Computed values

Crystal; Symmetry; System; Functional; Lattice parameter a [Å]; b [Å]; c [Å]; Density ρ [g/cm^3]; Average nearest-neighbor distance [Å]; Distance from bromine to the closest atom in its first coordination shell [Å]
Rb2ZrCl2Br4; C2/m; [010] axis strained uniaxially by +2%; DFT (r2SCAN); 12.51; 7.693; 6.231; 3.637; 2.755; 2.650